Calculations on MnRu₅Ga₆ (Immm, #71) with r²SCAN yield an average volume per atom of 13.6 A^3/atom.
With r²SCAN+rVV10, we obtain for Ca₃SnI₈ (R-3m, #166) an average volume per atom of 40.4 A^3/atom.
Calculations on PtGaO₂ (R-3m, #166) with r²SCAN yield an average volume per atom of 11.2 A^3/atom.
With r²SCAN, we obtain for Ga₃Sn₅ (P4/mmm, #123) an average volume per atom of 24.1 A^3/atom.